Simulation summary

According to r2SCAN+rVV10, a C atom (in C5H10O2; bonded to 3 H and C; one of 3 alike) of reacted tBuCOOH (turned into C6H13O2 (with CH3 from the slab, on Si)) on a-SiO₂ with CH₃ bonded to surface Si at 4.1 groups/nm² (adsorption density 0.69 nm⁻²) (remark: one small patch, and a learned potential made the glass; other products may be lower) has a bond length d(C-H) of 1.09 angstrom, a C-C bond distance of 1.53 angstrom and a height h above the top non-H atom of the adsorbate-free slab of 1.7 angstrom.